crystal; symmetry; case; experiment; functional; remark; net magnetic moment [μB/atom]
TmBi2O4Br; P4/mmm; under biaxial strain of +1.5% in the (001) plane; -; HISS; -; 0.25
Li3GdAs2; P-3m1; -; -; PBEsol; -; 1.17
CoNiAg4; P4/mmm; -; -; r2SCAN; -; 0.36
Fe3Ge; Pm-3m; -1% uniaxial strain along [111]; unstrained Fe3Ge (cubic, Pm-3m): saturation moment per atom 1.65 μB; LDA; -; 1.55
Co5Ti; Amm2; -; -; GAM; doubtful; 1.07
full-Heusler MnCo2Ge; -; under 10 GPa; MnCo2Ge (Fm-3m) at ambient pressure: saturation moment per atom 1.28 μB; optB88-vdW+SOC; -; 1.25
Co3AgC; Pm-3m; -; -; r2SCAN; -; 0.99
MnTe; Cmc21; uniaxially strained by +2.4% along [100]; -; PBEsol+SOC; -; 0.00
LaCo3Pd2; Cmmm; -; -; PBEsol; -; 0.77
Hf2CrN; P-3m1; -; -; r2SCAN; -; 0.00
Fe6Co4NiPd; C2/m; -; -; r2SCAN; doubtful: it relaxed to a cell whose proportions differ from the given one's by over 8%; 2.21
Nb2VCu; Ama2; -; -; HSE06; -; 0.34
PdNi2Al; P4/mmm; -; -; LDA; -; 0.08
BaCuAuF6; C2; -; -; PBEsol; -; 0.00
Co2FePd5; I4/mmm; -; -; WC; -; 1.09
MoFeCoPb; F-43m; -; -; PBEsol+SOC; -; 0.73